Computed values

MgPb2Se5Sn2 (Imm2, no. 44), (100) facet, 8.3 Å thick film
functional: DFT-PBEsol
E_vac − E_CBM: 3.63 eV